Computed values

With r²SCAN+rVV10, we obtain for PbHg$_6$Al$_8$Te$_{20}$ in I$\bar{4}$, tetragonal a bulk modulus of 32 GPa.